{"compound": "NiAl(110) (clean surface)", "system": "surface Ni atom (bonded to 6 Al and 4 Ni, and to Si and I of the adsorbate; level with the adsorbate-free surface's top heavy atom; one of 2 alike) beside intact adsorbed SiH2I2, coverage = 1.08/nm2", "method": "r2SCAN+rVV10", "remark": "partly dissociated, with a bond stretched by over 18%", "shortest bond length Ni-Al [Å]": 2.48, "longest bond length Ni-Al [Å]": 2.60, "shortest bond length Ni-Ni [Å]": 2.67, "longest bond length Ni-Ni [Å]": 2.95, "bond length Ni-Si (to the adsorbate) [Å]": 2.29, "bond length Ni-I (to the adsorbate) [Å]": 2.73}